[RPBE//r2SCAN+rVV10] H/c-TaN(100) (cubic phase) with 7.8 H atoms nm⁻² adsorbed on the originally clean surface, 0.77 nm² cell (remark: a rebuilt layer, which a real surface needn't reach; r2SCAN+rVV10's magnetism here may be an artefact; the starting surface has a lower form): work function = 3.36 eV, change in work function from the unmodified surface = 0.42 eV
[r2SCAN] ScAl (Pm-3m), free-standing 1.19 nm thick (110) film, 5 atomic layers (remark: this method missed its lab check on elements' work functions): work function = 3.78 eV
[PBEsol on rescaled r2SCAN geometries] ZrN (Fm-3m), freestanding nanowire (growth direction [100], diameter 1.03 nm), 32 atoms per repeat, as Zr16N16 (remark: this method missed its lab check on elements' work functions): work function = 2.35 eV
[PBEsol on rescaled r2SCAN geometries] Ir (Fm-3m), unsupported 3.11-nm-thick nanosheet with (111) faces, made, 14 atomic layers, with 7.8 F atoms/nm² adsorbed in an ordered layer on the top face (remark: this method missed its lab check on elements' work functions): work function (mean of the top and bottom faces) = 6.47 eV
[RPBE on rescaled r2SCAN geometries] TiAl (P4/mmm), unsupported 3.01-nm-thick nanosheet with (111) faces, made, indices of the four-atom cell, 13 atomic layers (remark: this method missed its lab check on elements' work functions): work function = 4.20 eV
[RPBE//r2SCAN+rVV10] a rearranged form of bare C54-TiSi2(001), after adsorbing 5.1 O per nm², 1.57 nm² cell (remark: a rebuilt layer, which a real surface needn't reach): work function = 4.45 eV, change in work function from the unmodified surface = 0.15 eV
[PBEsol on rescaled r2SCAN geometries] Ti (P63/mmc), unsupported 3.01-nm-thick nanosheet with (0001) faces, made, 13 atomic layers (remark: this method missed its lab check on elements' work functions): work function = 4.52 eV
[rev-vdW-DF2] an adlayer of PtCp on Si-terminated PtSi(011) (axes b < a < c), 1.58 nm² cell (remark: a lone adsorbate has a lower form): work function (0.6 per nm²) = 4.28 eV, mean Bader charge per adsorbate (0.6 per nm²) = -0.44 e
[r2SCAN] Pt2Si (I4/mmm), free-standing 0.7 nm thick (001) film, 5 atomic layers, both faces Si-terminated (remark: this method missed its lab check on elements' work functions): work function = 5.07 eV
[RPBE on rescaled r2SCAN geometries] CoSi (P213), unsupported 0.62-nm-thick nanosheet with (110) faces, made, 12 atomic layers, both faces Si-terminated and cut 0.58 Å above the next Co/Si layer, with 3.7 N atoms/nm² adsorbed in an ordered layer on the top face (remark: this method missed its lab check on elements' work functions): work function (mean of the top and bottom faces) = 4.83 eV
[rev-vdW-DF2] CN adsorbed on Al/Ru-terminated RuAl(110), 1.01 nm² cell: work function (10.9 per nm²) = 7.74 eV, mean Bader charge per adsorbate (10.9 per nm²) = -0.68 e, work function (11.8 per nm²) = 8.13 eV, mean Bader charge per adsorbate (11.8 per nm²) = -0.64 e
[r2SCAN+rVV10] initially bare Rh(111), after adsorbing 12.1 N per nm², 0.75 nm² cell (remark: a rebuilt layer, which a real surface needn't reach; r2SCAN+rVV10's magnetism here may be an artefact; this method missed its lab check on level shifts): work function = 5.72 eV, change in work function from the unmodified surface = 0.48 eV
[PBEsol on rescaled r2SCAN geometries] HfSi2 (Cmcm), freestanding nanowire (growth direction [001], diameter 0.82 nm), 12 atoms per repeat, as Hf4Si8 (remark: this method missed its lab check on elements' work functions): work function = 4.08 eV
[PBEsol on rescaled r2SCAN geometries] AuAl2 (Fm-3m), free-standing 0.77 nm diameter [110] nanowire, 11 atoms per repeat, as Al7Au4 (remark: this method missed its lab check on elements' work functions): work function = 4.27 eV
[r2SCAN] OsAl (Pm-3m), unsupported 0.78-nm-thick nanosheet with (111) faces, made, 9 atomic layers, both faces Al-terminated (remark: this method missed its lab check on elements' work functions): work function = 4.76 eV
[r2SCAN] Pd2Al3 (P-3m1), freestanding nanowire (growth direction [10-10], diameter 0.64 nm), 15 atoms per repeat, as Al9Pd6 (remark: this method missed its lab check on elements' work functions; partly reconstructed from the ideal cut): work function = 4.30 eV